r²SCAN predicts that Ba₂Sr₂Ti₂Te₇Se (space group #1) (remark: without LO-TO splitting) has a highest phonon wavenumber at q = 0 (without LO–TO splitting) of 337 cm-1.